With AK13, we obtain for monoclinic Mg2PbZnTe4 (Pm, monoclinic) an effective mass of electrons of 0.50 m₀.
Calculations on monoclinic B2S2O9 (C2, monoclinic) (under 1.5 GPa pressure) with r2SCAN+D3(BJ) yield an effective mass of electrons of 0.64 m₀.